Computed values

compound  case  method  remark  ΔE<sub>TS</sub> relative to the clean surface (gas-phase reference for both) [eV]
BH<sub>3</sub>* dissociating to BH<sub>2</sub>* + H* on Rh(111) at 2.5 Me-amd/nm²  1.57 nm² cell, Me-amd: N,N'-dimethylacetamidinate  RPBE//rev-vdW-DF2  the clean surface's cell may differ in width  0.29
the reaction CH3OH* → CH2OH* + H* on Ir(211) precovered with 1.6 hfac per nm²  1.82 nm² cell, hfac: hexafluoroacetylacetonate  RPBE//rev-vdW-DF2  the clean surface's cell may differ in width  -0.45
formation of CH<sub>2</sub>CH<sub>2</sub>OH* and H* from CH<sub>3</sub>CH<sub>2</sub>OH* on the Mo(110) slab with EtCp preadsorbed at a surface density of 2.3 nm⁻²  simulation cell of 1.75 nm² in the surface plane  r²SCAN+rVV10//rev-vdW-DF2  the same calculation in rev-vdW-DF2 missed its lab check on clean surfaces' barriers; it binds differently on the clean surface; the clean surface's cell may differ in width  0.61
Ru(dmbd)(CO)<sub>3</sub>* → Ru(CH<sub>3</sub>C(CH)C(CH<sub>2</sub>)CH<sub>3</sub>)(CO)<sub>3</sub>* + H* step on a ruthenium(0001) surface precovered with 3.8 CO per nm²  1.59 nm² cell, dmbd: 2,3-dimethylbutadiene  rev-vdW-DF2  this method missed its lab check on clean surfaces' barriers; the clean surface's value is doubtful  -0.05
reaction Ti(N(CH3)2)4* → Ti(CH3NCH2)(N(CH3)2)3* + H* on Si-terminated C54-TiSi2(111) precovered with 3.9 N(CH3)2 per nm²  simulation cell of 1.82 nm² in the surface plane  r²SCAN+rVV10//rev-vdW-DF2  the same calculation in rev-vdW-DF2 missed its lab check on clean surfaces' barriers; the search may have missed a lower arrangement of the layer; it binds differently on the clean surface  1.74
decomposition of IrF<sub>6</sub>* to IrF<sub>5</sub>* + F* on the Al/Ir termination of IrAl(110) in the presence of preadsorbed aluminum (3.9 atoms/nm²)  simulation cell of 1.02 nm² in the surface plane  rev-vdW-DF2  this method missed its lab check on clean surfaces' barriers; only an estimate, as no saddle converged; the clean surface's value is doubtful; the top lies below the separated reactants or products  -3.65
SiH<sub>2</sub>Cl<sub>2</sub>* → SiHCl<sub>2</sub>* + H* on CoSi<sub>2</sub>(111), Si-terminated, 3.4 acac nm⁻² precoverage  1.49 nm² cell, acac: acetylacetonate  RPBE//rev-vdW-DF2  the layer has a lower arrangement that the search missed; the surface itself rearranges; counts from the reactant's rearranged layer; the top may be too high, as its layer is in a higher form than the reactant's; the clean surface's cell may differ in width; the clean surface's value is doubtful  1.80
the reaction Ru(C6H6)* → Ru(cyclo[CCHCHCHCHCH])* + H* on Ru/Si-terminated CsCl-type RuSi(110) precovered with 14.4 Si per nm²  0.97 nm² cell  RPBE//rev-vdW-DF2  the surface itself rearranges; the barrier may be too low, as DFT didn't follow the whole path; it binds differently on the clean surface  -0.69
the reaction Ni(iPr-amd)2* → Ni(CH3CH(CH2)NC(CH3)NCH(CH3)CH3)(iPr-amd)* + H* on Al/Ni-terminated NiAl(110) precovered with 21.9 Ni per nm²  1.64 nm² cell, iPr-amd: N,N'-diisopropylacetamidinate  rev-vdW-DF2  this method missed its lab check on clean surfaces' barriers; the barrier may be far too high, as the path may not begin at the reactant's lowest pose; the surface itself rearranges; the program warned about an electronic state; the clean surface was searched harder than the layer; it binds differently on the clean surface  -2.24
Si<sub>3</sub>H<sub>8</sub>* → SiH<sub>3</sub>SiH<sub>2</sub>* + SiH<sub>3</sub>* step on a mixed Co/Si-terminated CoSi(100) slab carrying 1.3 co-adsorbed iPr-amd per nm²  1.56 nm² cell, iPr-amd: N,N'-diisopropylacetamidinate  RPBE//rev-vdW-DF2  the clean surface's cell may differ in width  1.03
reaction SiCl* + H* → HCl* + Si* on Si-terminated tetragonal WSi2(112) precovered with 14.5 O per nm²  simulation cell of 1.24 nm² in the surface plane  r²SCAN+rVV10//rev-vdW-DF2  the same calculation in rev-vdW-DF2 missed its lab check on clean surfaces' barriers; the layer has a lower arrangement that the search missed; the barrier may be too high, as the path starts above the reactants' lowest state; the surface itself rearranges; the layer rearranges into a higher form than its reference, and a lower one may exist; may include a further rebuilding of the surface; the clean surface was searched harder than the layer  1.64
TiBr* → Ti* + Br* elementary step on the (110) facet of Al<sub>3</sub>Ti (Al termination, 5.7 Al(CH<sub>3</sub>)/nm² precoverage)  simulation cell of 1.4 nm² in the surface plane  rev-vdW-DF2  this method missed its lab check on clean surfaces' barriers; the layer has a lower arrangement that the search missed; the barrier may be too high, as the path starts above the reactants' lowest state; the saddle has no imaginary mode on a rigid slab; counts from the reactant's rearranged layer; the top may be too high, as its layer is in a higher form than the reactant's; the search may have missed a lower arrangement of the layer  -0.49